Computed values

1. L12 MnNi₃, Pb_Mn center, 1 in 8: r2SCAN unit-cell edge length a 3.578 Å, average bond length at the dopant site (12 nearest neighbors) 2.608 Å, change in average atomic volume 2.503 %
2. Al₂B₂P₃Sb (space group R3m): r2SCAN unit-cell edge length a 3.669 Å, c-axis lattice parameter 36.57 Å
3. Sc3Pt7Si4 (space group P-1): r2SCAN unit-cell edge length a 3.908 Å, lattice constant b 7.765 Å, c-axis lattice parameter 8.181 Å
4. Ba6PtS5 (space group C2/m): r2SCAN unit-cell edge length a 7.862 Å, lattice constant b 13.62 Å, c-axis lattice parameter 7.862 Å
5. MnFeRh4Al2 (space group P4/mmm): r2SCAN unit-cell edge length a 4.235 Å, c-axis lattice parameter 5.991 Å
6. YB₆ (space group Pm-3m): r2SCAN unit-cell edge length a 4.090 Å; vs expt.: a = 4.103 Å (CaB6 type, polycrystal, prepared from elements)
7. IrNiCuAl₃ (space group P4mm): r2SCAN unit-cell edge length a 2.948 Å, c-axis lattice parameter 8.756 Å, mass density 8.626 g/cm^3, average nearest-neighbor distance ⟨d_NN⟩ 2.528 Å, mean nearest-neighbour (NN) distance of aluminum for a coordination number of 8 2.545 Å
8. Ta₄Fe₁₅NiRh₄ (space group R3m): PBEsol unit-cell edge length a 9.331 Å, c-axis lattice parameter 11.52 Å
9. Ba2MnO3 (space group C2/c), Rb substituting for Ba (site 2 of 2), 1 in 8: r2SCAN (remark: not the ground state) unit-cell edge length a 5.780 Å, lattice constant b 11.57 Å, c-axis lattice parameter 12.82 Å, average bond length at the dopant site (6 nearest neighbors) 2.923 Å, change in average atomic volume -0.351 %
10. Pd₇Au₅ (space group C2/m): r2SCAN unit-cell edge length a 14.61 Å, lattice constant b 2.830 Å, c-axis lattice parameter 10.51 Å, mass density 14.95 g/cm^3, average nearest-neighbor distance ⟨d_NN⟩ 2.800 Å, lattice angle β of the conventional cell 117.8 degrees
11. Sc3Zr5N8 (space group R-3m), As substituting for N (next to 3 Sc and 3 Zr), 1 in 16: r2SCAN unit-cell edge length a 6.521 Å, c-axis lattice parameter 15.99 Å, average bond length at the dopant site (6 nearest neighbors) 2.475 Å, change in average atomic volume 4.050 %
12. KICl₂ (space group P6₃/mmc): r2SCAN unit-cell edge length a 4.970 Å, c-axis lattice parameter 15.55 Å, mass density 2.365 g/cm^3, average nearest-neighbor distance ⟨d_NN⟩ 2.717 Å, smallest interatomic separation 2.570 Å
13. Ti₄GaSiC₂ (space group P-6m2): r2SCAN unit-cell edge length a 3.062 Å, c-axis lattice parameter 13.06 Å
14. Ir₂Si (space group Pnma): r2SCAN unit-cell edge length a 5.280 Å, lattice constant b 3.984 Å, c-axis lattice parameter 7.669 Å, mass density 16.98 g/cm^3, average nearest-neighbor distance ⟨d_NN⟩ 2.423 Å, mean nearest-neighbour (NN) distance of silicon for a coordination number of 7 2.476 Å; vs expt.: density 17.066 g/cm³ (X-ray)
15. Ta₃AsP₂ (space group P-6m2): r2SCAN unit-cell edge length a 3.347 Å, c-axis lattice parameter 10.08 Å
16. MgCo₆AsP₃ (space group P-6m2), Ir_Co center (4-fold site), 1 in 18: r2SCAN unit-cell edge length a 6.643 Å, c-axis lattice parameter 3.376 Å, average bond length at the dopant site (4 nearest neighbors) 2.353 Å, change in average atomic volume 1.641 %